trigonal S2 Se3 Sn3 Ti1 (P3m1) by r²SCAN → density of states within about 0.2 eV of the Fermi level 0.338 states/eV per atom
rhombohedral Nb1 Ta4 (R-3m) by HSE03 → density of states within about 0.2 eV of the Fermi level 1.166 states/eV per atom
NiMoP2 (P63/mmc) by r2SCAN+rVV10 → density of states within about 0.2 eV of the Fermi level 0.267 states/eV per atom
rhombohedral C2 Hf1 W1 Zr1 (R3m) by HSEsol → density of states within about 0.2 eV of the Fermi level 0.224 states/eV per atom
tetragonal C1 N1 V2 W2 (I-4m2), on the lattice of Ti2W2CN by TPSS → density of states within about 0.2 eV of the Fermi level 0.688 states/eV per atom
NiCuIn4 (P4/mmm) by rMS-RPBEl → density of states within about 0.2 eV of the Fermi level 0.352 states/eV per atom
trigonal thallium(I) selenide (Tl2Se) (P-3m1), on the lattice of In2Se by HSE03 → density of states within about 0.2 eV of the Fermi level 0.134 states/eV per atom
cubic Mg4 Rb1 Sr1 (F-43m) by mBEEF (remark: doubtful) → density of states within about 0.2 eV of the Fermi level 0.786 states/eV per atom
trigonal N3 Sc2 Ti1 (P-3m1) by PBEsol+SOC → density of states within about 0.2 eV of the Fermi level 0.231 states/eV per atom
HfZrSe3Te (P3m1), -2.25% uniaxial strain along [1-100] by rev-vdW-DF2 → density of states within about 0.2 eV of the Fermi level 0.203 states/eV per atom, energy relative to the unstrained cell 3.905 meV/atom, uniaxial stress, positive in tension -2.106 GPa
monoclinic Nb3 Ta1 (P2/m), on the lattice of TaMo3 by MS-PBEl → density of states within about 0.2 eV of the Fermi level 1.306 states/eV per atom
tetragonal B2 Mo1 W2 (P4/mbm) by r²SCAN → density of states within about 0.2 eV of the Fermi level 0.403 states/eV per atom
hexagonal Al3 Cu2 Y1 (P6/mmm), +1.5% shear strain between [0001] and [11-20] by GGA-PBEsol → density of states within about 0.2 eV of the Fermi level 0.263 states/eV per atom, energy relative to the unstrained cell 0.951 meV/atom, shear stress 1.257 GPa
tetragonal cesium superoxide by rev-vdW-DF2 → density of states within about 0.2 eV of the Fermi level 2.262 states/eV per atom, mean Fermi velocity 0.964 10⁵ m/s
cubic Ag1 Mg1 Pd1 Y1 (F-43m) by LDA+SOC → density of states within about 0.2 eV of the Fermi level 0.636 states/eV per atom, mean Fermi velocity 5.835 10⁵ m/s
cubic F6 Tl2 V1 (Fm-3m), +1.6% uniaxial strain along [111] by SCAN+rVV10 (remark: doubtful: the average over energy may be far from the value at the Fermi level itself, and can even change the other way) → density of states within about 0.2 eV of the Fermi level 0.873 states/eV per atom
tetragonal Pd5 Sn1 Y1 (P4/mmm) by WC → density of states within about 0.2 eV of the Fermi level 0.181 states/eV per atom
CrIr5 (Cmmm), on the lattice of CrCu5 by HSE06 → density of states within about 0.2 eV of the Fermi level 0.546 states/eV per atom
orthorhombic Pt1 Te5 (Cmmm), at 3 GPa by LDA (VWN) → density of states within about 0.2 eV of the Fermi level 0.351 states/eV per atom
tetragonal Rh2 Sc1 Zr1 (P4/mmm) by LDA → density of states within about 0.2 eV of the Fermi level 0.719 states/eV per atom
rhombohedral Ag4 P2 Sr1 (R-3m) by AM05 → density of states within about 0.2 eV of the Fermi level 0.114 states/eV per atom
trigonal Ba3 Mg2 (P-3m1) by AM05 → density of states within about 0.2 eV of the Fermi level 1.344 states/eV per atom
orthorhombic Co2 Nb1 (Immm) by AM05 → density of states within about 0.2 eV of the Fermi level 1.377 states/eV per atom, mean Fermi velocity 2.394 10⁵ m/s, spin polarisation near the Fermi level -40.73 %, largest spin moment on one atom 0.827 μB
rhombohedral Ir2 Zn3 (R-3m) by r2SCAN+SOC → density of states within about 0.2 eV of the Fermi level 0.809 states/eV per atom
tetragonal In1 Mg4 Pd3 (P4/mmm), on the lattice of Mg4Ag3In by r2SCAN+D3(BJ) → density of states within about 0.2 eV of the Fermi level 0.352 states/eV per atom
monoclinic Ag1 Zn4 (C2/m) by vdW-DF-cx → density of states within about 0.2 eV of the Fermi level 0.260 states/eV per atom, Drude plasma energy (mean over directions) 8.495 eV, resistivity times mean free path, ρλ (mean over directions) 9.329 10⁻¹⁶ Ω m²
tetragonal Al3 Ru2 (I4/mmm) by GGA-PBEsol → density of states within about 0.2 eV of the Fermi level 0.264 states/eV per atom, Drude plasma energy (mean over directions) 4.314 eV, Drude plasma energy (in the basal plane) 4.842 eV, Drude plasma energy (along c) 2.993 eV, resistivity times mean free path, ρλ (mean over directions) 16.78 10⁻¹⁶ Ω m², resistivity times mean free path, ρλ (in the basal plane) 13.69 10⁻¹⁶ Ω m²
cubic Al1 Hf1 Ni1 Pt1 (F-43m) by LDA → density of states within about 0.2 eV of the Fermi level 0.613 states/eV per atom, mean Fermi velocity 4.459 10⁵ m/s
Y3TiN4 (Cmmm) by GGA-PBEsol → density of states within about 0.2 eV of the Fermi level 0.191 states/eV per atom, shear modulus (Hill average) 141.0 GPa, Young's modulus (Hill average) 340.5 GPa, Poisson's ratio (Hill average) 0.207, longitudinal speed of sound in a polycrystal 7.989 km/s, transverse speed of sound in a polycrystal 4.854 km/s
tetragonal Ag2 Pt1 Zn1 (P4mm) by MS0 → density of states within about 0.2 eV of the Fermi level 0.253 states/eV per atom, mean Fermi velocity 10.81 10⁵ m/s
tetragonal Al1 Mg1 Pt2 Sr1 (I-4m2), on the lattice of CaMgPt2Al by optPBE-vdW → density of states within about 0.2 eV of the Fermi level 0.395 states/eV per atom
tetragonal Ag1 Au2 In1 (P4/mmm) by r²SCAN → density of states within about 0.2 eV of the Fermi level 0.245 states/eV per atom, mean Fermi velocity 12.75 10⁵ m/s, shear modulus (Hill average) 15.18 GPa, Young's modulus (Hill average) 43.58 GPa, elastic constant C11 145.0 GPa, elastic constant C12 77.46 GPa